DFT results

- monoclinic Sb3AsTe6 (#11): the single-layer tool (HSE06, on r2SCAN+D4's structure) free-standing single-layer band gap calculated with the HSE06 hybrid functional 0.58 eV
- rhombohedral BiGeTe3 (#148): HSE06 hybrid DFT free-standing single-layer band gap calculated with the HSE06 hybrid functional 1.63 eV
- monoclinic AsSe2 (#5): the single-layer tool (HSE06, on r2SCAN+D4's structure) free-standing single-layer band gap calculated with the HSE06 hybrid functional 2.56 eV
- 2H-WTe2: the single-layer tool (HSE06, on r2SCAN+D4's structure) free-standing single-layer band gap calculated with the HSE06 hybrid functional 1.46 eV
- β-GaS: the single-layer tool (HSE06, on r2SCAN+D3's structure) free-standing single-layer band gap calculated with the HSE06 hybrid functional 3.27 eV
- trigonal Ga2SeS (#164): the single-layer tool (HSE06, on r2SCAN+D4's structure) free-standing single-layer band gap calculated with the HSE06 hybrid functional 3.11 eV
- orthorhombic GeS: the single-layer tool (HSE06, on r2SCAN+rVV10's structure) free-standing single-layer band gap calculated with the HSE06 hybrid functional 2.41 eV
- kawazulite (Bi2Te2Se): HSE06 hybrid DFT free-standing single-layer band gap calculated with the HSE06 hybrid functional 1.38 eV
- monoclinic SbAsSe3 (#14): the single-layer tool (HSE06, on r2SCAN+D4's structure) free-standing single-layer band gap calculated with the HSE06 hybrid functional 2.44 eV
- tetragonal Sb2OS2 (#129): the single-layer tool (HSE06, on r2SCAN+rVV10's structure) free-standing single-layer band gap calculated with the HSE06 hybrid functional 0.62 eV
- BiSbTe3 (R3m): the single-layer tool (HSE06, on r2SCAN+rVV10's structure) free-standing single-layer band gap calculated with the HSE06 hybrid functional 1.20 eV
- GeAs2 (Pbam): the single-layer tool (HSE06, on r2SCAN+D4's structure) free-standing single-layer band gap calculated with the HSE06 hybrid functional 1.87 eV
- trigonal InGeTe3 (#162): the single-layer tool (HSE06, on r2SCAN+rVV10's structure) free-standing single-layer band gap calculated with the HSE06 hybrid functional 1.62 eV